CaZnSbH (P4/nmm) was studied in r2SCAN, quasi-harmonic to first order, where its mean linear thermal expansion coefficient at room temperature from r2SCAN equals 19.3 ppm/K, its mode-averaged Grüneisen parameter at room temperature calculated with the r²SCAN functional equals 1.41 and its r2SCAN thermal pressure coefficient at room temperature equals 2.40 MPa/K.
Na2SbBr4 (I4/mmm, #139) was studied in r2SCAN+rVV10, where its formation enthalpy equals -1.15 eV per atom.
Within r2SCAN+rVV10, Ba3AsN (P63/m) is found to have a lowest optical phonon frequency of 31 cm^-1, a highest zone-centre vibrational frequency including the LO shift of 470 cm^-1 and a total bandwidth of hyperbolic dispersion of 255 cm^-1.
Within r2SCAN+rVV10, Ge2P2Se6 (Pc, #7) is found to have a formation enthalpy of -0.16 eV per atom.
ZnGeAsP (Pmc21) was studied in HSE, where its volume equals 21.4 Å³/atom.
Within an optimally tuned hybrid (PBE-based), ordered As2Te1.5S1.5 (P21, #4) is found to have an optimally tuned αSR of 24.9 % and a quadratic spread of the Wannier function used to tune the functional of 3.75 Å².
NiGe2Se4 (P2/m, #10) was studied in r2SCAN+rVV10, where its lowest Γ-point optical vibrational wavenumber equals 39 cm^-1 and its highest zone-centre vibrational frequency including the LO shift equals 321 cm^-1.
Li2CuAl (P4/nmm) was studied in r2SCAN+rVV10, where its volume equals 14.3 Å³/atom.
ordered AuGa0.5Al1.5 (Pn-3m, #224) was studied in r²SCAN, where its computed bandgap equals 0.00 eV.
Within PBEsol, harmonic, rutile SnO2 is found to have a PBEsol frequency of the lowest zone-center optical mode (imaginary given as negative) of 103 cm^-1, a highest Γ-point phonon frequency without LO-TO splitting (PBEsol) of 733 cm^-1, a PBEsol frequency of the softest cell-doubling mode (negative values denote imaginary modes) of 78 cm^-1, a most negative phonon frequency (PBEsol, 0 if no imaginary modes) of 0 cm^-1, an upper edge of the PBEsol phonon spectrum of 734 cm^-1 and a mean vibrational frequency calculated with the PBEsol functional of 368 cm^-1. In the lab, it shows a highest zone-centre phonon of 776 cm⁻¹ (rutile, B2g Raman).
Within GGA-PBEsol, Zr2PN (P63/mmc, #194) is found to have a ρ_calc of 6.40 g/cm3 and an electronic density of states at the Fermi level N(EF) of 0.14 per eV per atom.
Y3RhCu (R3, #146) was studied in r²SCAN, where its formation enthalpy equals -0.46 eV per atom.